Calculated properties

a-In–Se–S (8 at.% In, 56 at.% Se and 36 at.% S)
functional: r2SCAN with HSE06's shift
remark: a learned potential made the glass
refractive index at 1550 nm: 2.508